Simulation summary

B2 ZrRu, under an applied pressure of 2 GPa; r²SCAN; near-Fermi-level density of states (DOS, window half-width ≈ 0.2 eV): 0.253 states/eV per atom